## orthorhombic Na₅InO₄(010) surface (No. 59), 15.2 Å thick film
r²SCAN+D4 results
electron affinity: 1.85 eV

## tetragonal gallium(III) sulfide (No. 109), Ga-site Al (Al_Ga), substituted fraction x = 1/16
r2SCAN meta-GGA results
lattice constant a: 6.776 Å
lattice constant c: 10.64 Å
mean distance from the doped site to its 4 nearest neighbours: 2.273 Å
change in volume per atom: -0.104 %